Computed values

[r2SCAN+rVV10] Sn2MnBaSe4 [Cmcm]: elastic constant (C11) = 82.4 GPa, elastic constant (C12) = 40.2 GPa, elastic constant (C13) = 27.6 GPa, elastic constant (C22) = 71.2 GPa, elastic constant (C23) = 33.3 GPa, elastic constant (C33) = 73.1 GPa